Simulation summary

Crystal  Space group  System  experiment  Functional  Result
Hf4ZrSe10  P-3m1  -  -  r2SCAN+D3(BJ)  calculated width of the largest electronic gap close to EF 0.690 eV; calculated highest occupied to lowest unoccupied eigenvalue gap 0.690 eV
rock-salt silver monochloride  -  -  band gap = 3.28 eV  r²SCAN  calculated width of the largest electronic gap close to EF 1.396 eV; calculated highest occupied to lowest unoccupied eigenvalue gap 1.396 eV
BeZn₂S₃ (beryllium zinc sulfide)  P3m1  -  -  HSE06@PBE  calculated width of the largest electronic gap close to EF 4.026 eV; calculated highest occupied to lowest unoccupied eigenvalue gap 4.026 eV
A-type lanthanum sesquioxide  -  strontium-for-lanthanum substitution (Sr(La)), dopant: Sr, 16.7%  undoped La2O3 (P-3m1): band gap = 6.0 eV  HSE06+D3(BJ)-ATM  calculated width of the largest electronic gap close to EF 5.166 eV; calculated highest occupied to lowest unoccupied eigenvalue gap 0.000 eV; total spin moment per cell 1 Bohr magnetons; highest spin moment of any atom 0.208 Bohr magnetons
BiSbSe₂Te  -  atomically thin sheet  -  PBE0@PBE  calculated width of the largest electronic gap close to EF 1.960 eV; calculated highest occupied to lowest unoccupied eigenvalue gap 1.960 eV
TaNbO5  P21/m  neutral Ta vacancy, 28-atom cell  -  r²SCAN  calculated width of the largest electronic gap close to EF 1.242 eV; calculated highest occupied to lowest unoccupied eigenvalue gap 0.033 eV
Na₇Al₃O₈ (sodium aluminum oxide)  P1̄  neutral vacant aluminum site (Va(Al)) (site 1 of 3), 36-atom simulation cell  -  B3LYP+D4  calculated width of the largest electronic gap close to EF 1.848 eV; calculated highest occupied to lowest unoccupied eigenvalue gap 1.359 eV; total spin moment per cell 3 Bohr magnetons; highest spin moment of any atom 0.842 Bohr magnetons
Cu2ClBr  P213  neutral Br-on-Cl antisite, 32-atom cell  -  AM05  calculated width of the largest electronic gap close to EF 0.546 eV; calculated highest occupied to lowest unoccupied eigenvalue gap 0.546 eV